Simulation summary

CrY₂SbO₇ (space group #74)
functional: r²SCAN+U and HSE06
static dielectric constant: 16.5

CrV2MoO6 (space group R3)
functional: r²SCAN+U and HSE06
static dielectric constant: 14.0

CrPSe₃S (space group #12)
functional: r²SCAN+rVV10 and HSE06
static dielectric constant: 9.4

arsenopyrite-type iridium pernitride
functional: r2SCAN
static dielectric constant: 17.2

strontium germanate (SrGeO₃) (space group #221)
functional: r2SCAN
static dielectric constant: 20.4
measured: static permittivity = 100 (perovskite, approximate, powdered compact, capacitance at 100 kHz, decompressed high-pressure phase, far-IR reflectivity and capacitance)

h-BN (space group P63/mmc)
functional: r²SCAN and r²SCAN+rVV10
static dielectric constant: 5.2
measured: static permittivity = 4 (hexagonal, ceramic, at 1 MHz, hot-pressed)

Sm₃SbO₃ (space group #12)
functional: r2SCAN
static dielectric constant: 25.3

P-gold monobromide
functional: r²SCAN and r²SCAN+rVV10
static dielectric constant: 6.8